First-principles data

(100) In3PAs2 surface (space group Imm2, no. 44), 6.4 Å thick; r2SCAN meta-GGA; average nearest-neighbor distance: 2.576 Å; slab thickness between the outermost nuclei: 4.809 Å; minimum nearest-neighbour distance: 2.519 Å